According to HISS, the oxygen monovacancy in the near-interface region of HfO2/SiO2 on (001) Si0.75Ge0.25 under Si-matched in-plane strain (0.3 Å into the Si0.75Ge0.25 from interface 1, the upper (001) face of Si0.75Ge0.25 against SiO2, total charge 0, reaction: among the atoms of Si-Si + HCl, a step that breaks Si-Si and O-H and forms Si-H and Si-H) (remark: one path at one site in one model; not checked against measurements) has an energy of the initial state relative to the neutral site alone and HCl in the gas of -0.94 eV. According to RPBE, non-defect Si–Si bond near the interface of Si(001) covered by Si4O5N2 (1.0 Å into the Si from interface 1, total charge 0, reaction: among the atoms of Si-Si + HCl, a step that breaks Si-Si and Cl-H and forms Si-H, Si-Cl and Si-H) (remark: one path at one site in one model; not checked against measurements) has an energy of the initial state relative to the neutral site alone and HCl in the gas of 0.32 eV and an energy of the final state relative to the neutral site alone and HCl in the gas of 0.93 eV. According to HSE06, vacant O site near the boundary between non-crystalline SiO2 and non-crystalline InGaZnO4 (model 2) (5.4 Å into the amorphous SiO2 from interface 1, total charge 0, reaction: Si-Si + HCl → Si-Cl + H-Si) (remark: one path at one site in one model; may include a change elsewhere in the stack; not checked against measurements) has an energy of the initial state relative to the neutral site alone and HCl in the gas of 0.13 eV, an energy of the transition state relative to the neutral site alone and HCl in the gas of 1.89 eV and an energy of the final state relative to the neutral site alone and HCl in the gas of 0.40 eV. According to r2SCAN+rVV10, an O vacancy near the interface of HfO2/SiO2 on the (001) surface of Si (0.3 Å into the Si from interface 1, the upper (001) face of Si against SiO2, total charge 0, reaction: among the atoms of Si-Si + HCl, a step that breaks Si-Si, Hf-Cl and O-H and forms Si-H, Si-Cl and Si-H) (remark: one path at one site in one model; an end point may not be fully relaxed; not checked against measurements) has an energy of the initial state relative to the neutral site alone and HCl in the gas of -1.33 eV. At the r2SCAN+rVV10 level, a regular Si-Si bond near the interface of SiO2 on Si0.75Ge0.25(001) strained to Si (1.6 Å into the Si0.75Ge0.25 from interface 1, total charge 0, reaction: Si-Si + HCl → Si-Cl + H-Si) (remark: one path at one site in one model; not checked against measurements) shows an energy of the initial state relative to the neutral site alone and HCl in the gas of 0.23 eV and an energy of the final state relative to the neutral site alone and HCl in the gas of 0.70 eV.